Computed values

Q: What does SevenNet-0 (machine-learned potential) give for tetragonal Ir2ZnAl (P4/mmm)?
A: The ΔEf is -0.6 eV atom⁻¹.

Task: estimate the PBEsol result for orthorhombic ordered Rb0.5K0.5BrF (Cmcm) (biaxially strained by -1.5% in the (100) plane).
Answer: low-frequency dielectric constant 9

Q: What does r2SCAN+D3(BJ) give for pyrite-type GeN2 (Pa-3) (biaxially strained by +1.5% in the (001) plane)?
A: The lowest q = 0 optical phonon frequency ν_opt (minus sign if imaginary) is 219.3 cm-1, the average high-frequency dielectric constant is 6.831 and the polarization-averaged long-wavelength refractive index is 2.614.

Q: What does GAM give for HgCd4STe4 (R3m) (+1.6% biaxial strain in the (0001) plane)?
A: The lowest q = 0 optical phonon frequency ν_opt (minus sign if imaginary) is 17.77 cm-1.

Task: estimate the HSE06 result for MgTlBiCl6 (P312).
Answer: cell volume per atom 32 A^3/atom

Task: estimate the EAM (force field) result for tetragonal TiAu4 (I4/m) ((110) plane strained biaxially by +2.4%, remaining dimensions unchanged).
Answer: total energy per atom referenced to zero strain 18.09 meV per atom and average of the two in-plane principal stresses (tension taken as positive) 6.493 GPa

Task: estimate the rev-vdW-DF2 result for trigonal Ga2AlBSb4 (P3m1) (biaxially strained by -2% in the (0001) plane).
Answer: cell volume per atom 26 A^3/atom

Task: estimate the r²SCAN result for InTaO4 (Cmmm) (+4.5% biaxial strain in the (001) plane).
Answer: total energy per atom referenced to zero strain 47.75 meV per atom and average of the two in-plane principal stresses (tension taken as positive) 13.09 GPa

Q: What does r²SCAN give for rhombohedral magnesium germanium nitride (R-3m) (remark: without LO-TO splitting)?
A: The highest phonon wavenumber at q = 0 (without LO–TO splitting) is 700 cm-1.

Q: What does BLYP give for triclinic LiLa2TaS4O2 (P1)?
A: The cell volume per atom is 22 A^3/atom.

Task: estimate the LDA result for HgMg3Se4 (Amm2).
Answer: highest phonon frequency at q = 0 for the cell used in the calculation 315.9 cm-1

Q: What does WC give for trigonal Ba3P2O2Te6 (P-3m1) (remark: doubtful: it includes the strain energy of another functional's geometry)?
A: The ΔEf is -1.2 eV atom⁻¹.

Q: What does r2SCAN+rVV10 give for trigonal Co3Ag2Ru3 (P3m1) (remark: not the ground state)?
A: The N(E) within ~0.2 eV of EF is 0.823 states/eV per atom, the spin polarization near EF is 0.82 % and the max. atomic spin moment ms is 2.092 Bohr magnetons.

Q: What does PET-OMAD-S (machine-learned potential) give for KZnSb (P4/nmm) (remark: without LO-TO splitting)?
A: The highest phonon wavenumber at q = 0 (without LO–TO splitting) is 173 cm-1.

Task: estimate the PBEsol result for SrZrO3 (Pnma) (+2% biaxial strain in the (001) plane, other dimensions held).
Answer: total energy per atom referenced to zero strain 11.87 meV per atom and average of the two in-plane principal stresses (tension taken as positive) 6.679 GPa

Task: estimate the optB88-vdW result for rhombohedral Sc2N (R-3m) (remark: doubtful: it includes the strain energy of another functional's geometry).
Answer: ΔEf -1.6 eV atom⁻¹